Calculated properties

Q: What does HISS give for an Ag1 Pd1 Zn2(110) slab in Fm-3m, No. 225 (8.7-Å-thick slab) (remark: doubtful: it includes the strain energy of another functional's geometry)?
A: The surface energy is 1.08 J/m2.

Task: estimate the revTPSS result for the (11-20) surface of PbS in P63/mmc (6.1 Å film) (remark: doubtful: it includes the strain energy of another functional's geometry).
Answer: surface energy 0.54 J/m2

Q: What does WC give for an Au1 Cu1 Ni2(110) slab in P4mm, No. 99 (7.7-Å-thick slab) (remark: doubtful: it includes the strain energy of another functional's geometry)?
A: The surface energy is 2.13 J/m2.

Task: estimate the HSE06 result for the (100) surface of SrMgTiPt2 in I-4m2 (6.4 Å film) (remark: doubtful: it includes the strain energy of another functional's geometry).
Answer: surface energy 1.14 J/m2

Task: estimate the LDA result for an Ir1 Rh1(100) slab in Pmmn, No. 59 (12.1-Å-thick slab).
Answer: surface energy 3.63 J/m2

Task: estimate the HSE06 result for a beta-MoB(100) slab in Cmcm, No. 63 (9.4-Å-thick slab) (remark: doubtful: it includes the strain energy of another functional's geometry).
Answer: surface energy 4.09 J/m2

Task: estimate the MACE-MPA-0 (machine-learned potential) result for a Bi2 Co1 In6(10-10) slab in P-62m, No. 189 (6.9-Å-thick slab).
Answer: surface energy 0.30 J/m2

Q: What does r2SCAN+D4 give for the (11-20) surface of In3GaPAs3 in P3m1 (8.4 Å film)?
A: The surface energy is 0.62 J/m2.

Q: What does PBEsol give for a Cu1 Gd2 O4(100) slab in I4/mmm, No. 139 (7.7-Å-thick slab)?
A: The surface energy is 1.26 J/m2.

Task: estimate the r²SCAN result for the (100) surface of ScIn2AlN4 in I-4 (7.2 Å film).
Answer: surface energy 3.06 J/m2

Task: estimate the r²SCAN result for a Fe1 Ni5 Pd2(100) slab in I4/mmm, No. 139 (9.1-Å-thick slab).
Answer: surface energy 2.14 J/m2

Q: What does HISS give for an Ag2 Co3 Cu2(100) slab in I4mm, No. 107 (4.0-Å-thick slab) (remark: doubtful: it includes the strain energy of another functional's geometry)?
A: The surface energy is 1.18 J/m2.

Q: What does r²SCAN give for an Al1 Cu4 Ni2(11-20) slab in R3m, No. 160 (6.4-Å-thick slab)?
A: The surface energy is 1.76 J/m2.

Q: What does r²SCAN give for a rock salt NpSb(001) slab (15.3-Å-thick slab)?
A: The surface energy is 0.27 J/m2.

Q: What does r²SCAN give for a Be1 Cd2 Mg1 Te4(010) slab in Cm, No. 8 (8.8-Å-thick slab)?
A: The surface energy is 0.26 J/m2.

Q: What does LDA give for a Co2 Sc7 Se2(010) slab in Imm2, No. 44 (13.8-Å-thick slab) (remark: doubtful: it includes the strain energy of another functional's geometry)?
A: The surface energy is 1.92 J/m2.

Task: estimate the r²SCAN result for the (110) surface of TaPdZn2 in P4/mmm (10.1 Å film).
Answer: surface energy 1.89 J/m2

Q: What does r²SCAN give for an As1 I5 Pb4(010) slab in C2/m, No. 12 (8.9-Å-thick slab)?
A: The surface energy is 0.20 J/m2.

Q: What does PET-MAD-S 1.6 (machine-learned potential) give for a Nb5 Rh1 Ta4(101) slab in P4/mmm, No. 123 (9.6-Å-thick slab)?
A: The surface energy is 2.72 J/m2.

Task: estimate the r²SCAN result for a Rh2 Sn1 Ti1(100) slab in I4/mmm, No. 139 (6.1-Å-thick slab).
Answer: surface energy 2.02 J/m2

Q: What does PBEsol give for the (001) surface of VMo in P4/nmm (12.2 Å film) (remark: doubtful: the cells may differ in a second way, such as a distortion that only some of them made, so their differences needn't come from the stated change)?
A: The surface energy is 3.66 J/m2.

Task: estimate the LDA result for a Ge1 Pt1 Rh1(110) slab in F-43m, No. 216 (8.1-Å-thick slab) (remark: doubtful: it includes the strain energy of another functional's geometry).
Answer: surface energy 1.92 J/m2

Q: What does r2SCAN+D3(BJ) give for a Mo3 N1 Zn2(001) slab in P4132, No. 213 (8.4-Å-thick slab)?
A: The surface energy is 2.99 J/m2.

Q: What does HSE06 give for an Au1 Pd1 Si2 Sr1(100) slab in I-4m2, No. 119 (6.5-Å-thick slab) (remark: doubtful: it includes the strain energy of another functional's geometry)?
A: The surface energy is 1.00 J/m2.

Task: estimate the PBEsol result for the (11-20) surface of VTi3C3N in R3m (7.5 Å film).
Answer: surface energy 3.56 J/m2

Task: estimate the SevenNet-l3i5 (machine-learned potential) result for a Ca1 Cl6 Sb1 Tl1(11-20) slab in P312, No. 149 (3.5-Å-thick slab).
Answer: surface energy 0.16 J/m2

Q: What does PBEsol give for an In1 S1 Sc2(11-20) slab in R3m, No. 160 (3.5-Å-thick slab)?
A: The surface energy is 1.19 J/m2.

Q: What does HSE06 give for an At1 K1(110) slab in Fm-3m, No. 225 (12.7-Å-thick slab)?
A: The surface energy is 0.16 J/m2.

Task: estimate the PBEsol result for a Mn1 Pt6 Zn5(010) slab in Cmmm, No. 65 (18.1-Å-thick slab) (remark: not the ground state).
Answer: surface energy 1.86 J/m2

Task: estimate the HSE06 result for a Cl2 K1(001) slab in C2/m, No. 12 (8.8-Å-thick slab).
Answer: surface energy 0.19 J/m2

Task: estimate the HISS result for the (100) surface of SrAg2Te2 in I4/mmm (4.2 Å film) (remark: doubtful: it includes the strain energy of another functional's geometry).
Answer: surface energy 0.36 J/m2

Q: What does HSEsol give for a Ca1 In2 Ni1(001) slab in Cmcm, No. 63 (15.0-Å-thick slab) (remark: doubtful: it includes the strain energy of another functional's geometry)?
A: The surface energy is 1.33 J/m2.